LDA predicts that a two-dimensional (2D) nanosheet of ScBiSb2Te6 (remark: doubtful) has an E_vac − E_CBM of 4.26 eV.

HSE06+D3(BJ) predicts that the (11-20) surface of Al2NP (space group R3m) (6.9 Å film) has a calculated energy band gap of 2.23 eV.